With HSEsol, we obtain for K2TaNbO6 [Imm2] (remark: doubtful: it includes the strain energy of another functional's geometry) a formation energy referenced to the Amm2 phases of KNbO₃ and KTaO₃ of 3.079 meV per atom.